DFT results

ZrS2Br2 (P-1), sheet, 2 layers by MGGAC → ionisation energy 6.7 eV
magnesium hafnium indium nitride MgHf₄InN₂ (P6̄m2, hexagonal), neutral Hf-on-In antisite, 32-atom supercell by r²SCAN+rVV10 → electronic DOS in a window of about ±0.4 eV centered on the Fermi energy 0.469 states/eV per atom